Calculated properties

Q: What does PBEsol give for Ag2UF6 (P-62m, No. 189)?
A: The lowest Γ-point phonon frequency excluding acoustic modes (imaginary reported as negative) is 20.96 1/cm.

Task: estimate the r²SCAN result for cubic palladium monotelluride (PdTe) (Fm$\bar{3}$m) (+1% biaxial strain parallel to (001)).
Answer: lowest Γ-point phonon frequency excluding acoustic modes (imaginary reported as negative) 126.3 1/cm

Q: What does PBEsol give for orthorhombic V$_{5}$W$_{3}$Pd$_{4}$ (Imm2)?
A: The lowest Γ-point phonon frequency excluding acoustic modes (imaginary reported as negative) is 78.06 1/cm.

Q: What does r2SCAN+D3(BJ) give for monoclinic C$_{6}$H$_{3}$Cl$_{2}$NO$_{2}$ (P2$_{1}$/m)?
A: The lowest Γ-point phonon frequency excluding acoustic modes (imaginary reported as negative) is 21.93 1/cm.

Q: What does SevenNet-l3i5 (machine-learned potential) give for tetragonal Hf$_{3}$Sn$_{2}$ (P4/mbm)?
A: The lowest Γ-point phonon frequency excluding acoustic modes (imaginary reported as negative) is 39.21 1/cm.

Q: What does PBEsol give for Mg2AlTaO6 (R3)?
A: The lowest Γ-point phonon frequency excluding acoustic modes (imaginary reported as negative) is 197.1 1/cm, the ε$_{∞}$ (isotropic average) is 3.996, the zero-frequency electronic refractive index (directional average) is 1.999 and the birefringence n$_{∥}$ − n$_{⊥}$ relative to the optic axis is -0.007.

Task: estimate the MACE-MPA-0 (machine-learned potential) result for orthorhombic BaMgLa$_{2}$O$_{5}$ (Immm).
Answer: lowest Γ-point phonon frequency excluding acoustic modes (imaginary reported as negative) -36.42 1/cm

Q: What does PBEsol give for monoclinic Pb$_{2}$HgSTeSe (Cm)?
A: The lowest Γ-point phonon frequency excluding acoustic modes (imaginary reported as negative) is -50.46 1/cm.

Task: estimate the PET-OMat-S (machine-learned potential) result for YRu2Cd3 (P6/mmm).
Answer: lowest Γ-point phonon frequency excluding acoustic modes (imaginary reported as negative) -32.94 1/cm

Task: estimate the SevenNet-l3i5+D3(BJ) (machine-learned potential) result for triclinic C$_{16}$H$_{22}$Br$_{6}$F$_{2}$Sb$_{2}$Sn (P$\bar{1}$).
Answer: lowest Γ-point phonon frequency excluding acoustic modes (imaginary reported as negative) 26.39 1/cm

Task: estimate the SevenNet-l3i5 (machine-learned potential) result for rhombohedral MgBe$_{2}$Zn$_{2}$S$_{5}$ (R3m).
Answer: lowest Γ-point phonon frequency excluding acoustic modes (imaginary reported as negative) 48.33 1/cm

Task: estimate the PBEsol result for cubic Ir$_{7}$In (Fm$\bar{3}$m).
Answer: lowest Γ-point phonon frequency excluding acoustic modes (imaginary reported as negative) 85.56 1/cm

Task: estimate the MACE-MPA-0 (machine-learned potential) result for tetragonal YSc$_{2}$ZnN (P4/mmm).
Answer: lowest Γ-point phonon frequency excluding acoustic modes (imaginary reported as negative) 107.3 1/cm

Task: estimate the SevenNet-0+D3(BJ) (machine-learned potential) result for C10H10F6IN2P (C2/m).
Answer: lowest Γ-point phonon frequency excluding acoustic modes (imaginary reported as negative) -61.92 1/cm

Task: estimate the rVV10 result for monoclinic C$_{5}$H$_{8}$S$_{3}$ (C2/c).
Answer: lowest Γ-point phonon frequency excluding acoustic modes (imaginary reported as negative) 31.63 1/cm

Task: estimate the MACE-MPA-0 (machine-learned potential) result for ordered Ca2Cu2Te0.5S0.5Se2 (P-1).
Answer: lowest Γ-point phonon frequency excluding acoustic modes (imaginary reported as negative) 32.80 1/cm